tricarbonyl(1,3-cyclohexadiene)ruthenium adsorbed on α-cristobalite SiO2(101) with 2.4 OSiMe3 and 2.4 OH per nm², coverage 0.61 per nm², intact by HSE06-D3//r2SCAN+rVV10 (remark: not checked against measurements; distant slab atoms move, so it may depend on the cell's size; one of several forms of this termination) → adsorption energy (negative if bound) -0.60 eV
(2,4-dimethylpentadienyl)(ethylcyclopentadienyl)ruthenium adsorbed on Si(100)-(2×1), with one OH and one H on each dimer, and every OH on the same side of the row, coverage 0.85 per nm², intact by rev-vdW-DF2//r2SCAN+rVV10 (remark: not checked against measurements) → adsorption energy (negative if bound) -0.87 eV